{"formula": "Sr₃Zr₂RuO₉", "sg": "P4/mmm", "case": "substitutional Y on the Sr site (site 1 of 2), 1 in 6", "xc": "r2SCAN+D3(BJ)-ATM", "substitution energy [eV]": -0.13}
{"formula": "FrZnAs", "sg": "P-6m2", "case": "(11-20)-oriented surface, 6.4 Å film", "xc": "HSE06 hybrid DFT", "calculated minimum direct band gap [eV]": 1.548}
{"formula": "Ca₃MgO₄", "sg": "Cmmm", "xc": "vdW-DF-cx", "shear modulus (VRH average) [GPa]": 83.11, "VRH-averaged elastic modulus E [GPa]": 201.6, "VRH Poisson's ratio": 0.213, "aggregate compressional wave velocity V_P [km s⁻¹]": 8.211, "transverse sound velocity v_t of the polycrystalline aggregate [km s⁻¹]": 4.958, "θ_D from elastic constants [K]": 697.6}
{"formula": "PdSn4", "sg": "P4/nbm", "case": "(100) surface, 12.9 Å film", "xc": "HISS", "WF [eV]": 4.38}
{"formula": "V₅S₄", "sg": "I4/m", "case": "(101)-oriented surface, 5.9 Å film", "xc": "HISS", "calculated electronic band gap [eV]": 0.00}
{"formula": "CaHf2Ir2", "sg": "I4/mmm", "case": "Sc substituting for Hf, 1 in 10", "xc": "r2SCAN meta-GGA", "lattice parameter a [Å]": 4.429, "cell length c [Å]": 11.17, "average distance from the dopant site to its 4 nearest neighbors [Å]": 2.717, "volume change per atom [%]": -0.104}
{"formula": "Pt3AgCu8", "case": "(001) film, about 13 Å thick ({111} on the underlying cubic axes), with Ir for the outermost Cu", "xc": "DFT (PBEsol)", "remark": "doubtful: the cells may differ in a second way, such as a distortion that only some of them made, so their differences needn't come from the stated change", "WF [eV]": 5.65}
{"formula": "CsScCdCl₆", "sg": "P312", "case": "neutral Cl vacancy, 27-atom cell", "xc": "r2SCAN+D3(BJ)", "remark": "doubtful: the cell's symmetry or starting geometry may have kept it from a lower structure", "maximum spin magnetic moment on a single atom [μB]": 0.308}
{"formula": "YScInN₃", "sg": "P4/nmm", "case": "(100)-oriented surface, 6.6 Å film", "xc": "HSE06 hybrid DFT", "remark": "doubtful: it includes the strain energy of another functional's geometry", "specific surface energy [J/m²]": 2.01}
{"formula": "W7Cr6", "sg": "R-3m", "case": "(10-11) surface, 12.4 Å film", "xc": "BEEF-vdW", "WF [eV]": 4.64}
{"formula": "Al5S8", "sg": "F-43m", "case": "(001) surface, 14.7 Å film", "xc": "r2SCAN+D3(BJ)-ATM", "WF [eV]": 6.26}
{"formula": "Sr2AlGeP", "sg": "P21/m", "case": "(010) surface, 12.7 Å film", "xc": "HISS", "calculated electronic band gap [eV]": 0.93}
{"formula": "scandium thiophosphate", "sg": "P-1", "case": "2D slab, 2 layers", "xc": "r2SCAN+D3(BJ)", "CBM depth below vacuum [eV]": 4.54}
{"formula": "Ag2CuIn4", "sg": "C2/m", "xc": "r2SCAN meta-GGA", "average volume per atom [A^3/atom]": 21.1}
{"formula": "PtNi₃Si₄", "sg": "P2₁/m", "case": "substitutional Sb on the Si site (next to 6 Ni and 2 Si), 1 in 16", "xc": "r2SCAN+SOC", "density of states N(E) averaged over approximately E_F ± 0.4 eV [states/eV per atom]": 0.305}
{"formula": "Mg₈Pt₂Ni", "sg": "C2/m", "case": "(110)-oriented surface, 4.3 Å film", "xc": "WC", "remark": "doubtful: it includes the strain energy of another functional's geometry", "specific surface energy [J/m²]": 1.17}
{"formula": "Sc2Mn3Fe", "sg": "P63/mmc", "case": "neutral Sc-on-Fe antisite, 36-atom cell, from the pure elements", "xc": "DFT (PBEsol)", "defect formation enthalpy ΔH_f [eV]": 1.87}
{"formula": "ScHfZrAl₃", "sg": "Imm2", "xc": "rev-vdW-DF2", "remark": "doubtful: it includes the strain energy of another functional's geometry", "ΔE_f [eV/atom]": -0.45}
{"formula": "TiTaGe", "sg": "I4/mmm", "case": "neutral Ta vacancy, 30-atom cell", "xc": "HSE06 hybrid DFT", "density of states N(E) averaged over approximately E_F ± 0.4 eV [states/eV per atom]": 0.478}
{"formula": "Cs₂Sb₂Al₂O₇", "sg": "P-3m1", "case": "substitutional Ba on the Cs site, 1 in 6", "xc": "revM11", "calculated max. energy gap near E_F [eV]": 5.092, "maximum spin magnetic moment on a single atom [μB]": 0.080}
{"formula": "RuInO₄", "sg": "P2/c", "case": "(001)-oriented surface, 5.2 Å film", "xc": "HSE06 hybrid DFT", "remark": "not the ground state", "specific surface energy [J/m²]": 1.26}
{"formula": "YNiZn3", "sg": "P21/m", "case": "(100) surface, 12.1 Å film", "xc": "r2SCAN meta-GGA", "density of states N(E) averaged over approximately E_F ± 0.2 eV [states/eV per atom]": 0.580}
{"formula": "MgCd2ZnS4", "sg": "P-42m", "xc": "DFT-LDA", "remark": "doubtful: it includes the strain energy of another functional's geometry", "ΔE_f [eV/atom]": -0.92}
{"formula": "Sr2Pt4Zn3Ga", "sg": "P-4m2", "case": "neutral Pt-on-Zn antisite (5-fold site), 30-atom cell, from the pure elements", "xc": "DFT (PBEsol)", "defect formation enthalpy ΔH_f [eV]": 0.65}
{"formula": "ordered Mg₀.₅Cd₀.₅S", "sg": "P-4m2", "case": "neutral Cd vacancy, 32-atom cell", "xc": "r2SCAN+rVV10", "cell spin magnetic moment [μB]": 2, "maximum spin magnetic moment on a single atom [μB]": 0.248}
{"formula": "Sc₅SiTe₅", "sg": "P-1", "case": "neutral Te vacancy (site 1 of 3), 33-atom cell, from the pure elements", "xc": "DFT (PBEsol)", "defect formation enthalpy ΔH_f [eV]": 3.08}
{"formula": "NbVFe₂", "sg": "P4/mmm", "case": "(110)-oriented surface, 5.9 Å film", "xc": "DFT-LDA", "remark": "doubtful: it includes the strain energy of another functional's geometry", "specific surface energy [J/m²]": 3.28}
{"formula": "BaCuBSe₃", "sg": "C2/m", "case": "(100)-oriented surface, 10.3 Å film", "xc": "HSE12s+SOC", "remark": "doubtful: it includes the strain energy of another functional's geometry", "specific surface energy [J/m²]": 0.30}
{"formula": "Ba4SbBr5", "sg": "C2/m", "case": "Se substituting for Br (3-fold site), 1 in 15", "xc": "HSE06 hybrid DFT", "calculated max. energy gap near E_F [eV]": 1.340, "calculated E_LUMO − E_HOMO [eV]": 0.860, "cell spin magnetic moment [μB]": 1, "maximum spin magnetic moment on a single atom [μB]": 0.284}
{"formula": "V2Fe3Pt3", "sg": "C222", "xc": "SCAN+rVV10", "remark": "doubtful: it includes the strain energy of another functional's geometry", "ΔE_f [eV/atom]": -0.57}
{"formula": "SrSb₂", "sg": "P2₁/m", "case": "(010)-oriented surface, 13.0 Å film", "xc": "HSE06 hybrid DFT", "remark": "doubtful: it includes the strain energy of another functional's geometry", "specific surface energy [J/m²]": 0.54}
{"formula": "Ca₂Mg₂₅Sc₁₈Ru₉", "sg": "Cmmm", "case": "middle pair", "xc": "DFT (PBEsol)", "remark": "doubtful", "defect pairing energy (negative when pairing is favourable) [eV]": -0.107}